1. P substituting for W at the coincidence interface of tetragonal WSi2(110) with N-terminated TiN(111), areal solute density 1/0.71 nm⁻², commensurate 4:9 surface cells, θ = 0.2°, ε(TiN) = 1.2%, 0.4%: DFT-PBEsol (remark: not checked against measurements; an idealized interface, with no sites tried inside the TiN; the solute relaxes over 1 Å off that site) energy of the solute at its most stable segregation site minus that on a substitutional site in bulk WSi2 -3.86 eV
2. substitutional S on Si sites at the (103)[010] symmetric tilt grain boundary of C11b-WSi2, one solute per 1.00 nm² of boundary area: DFT-r2SCAN (remark: not checked against measurements) energy of the solute at its most stable segregation site minus that on a substitutional site in bulk WSi2 -0.74 eV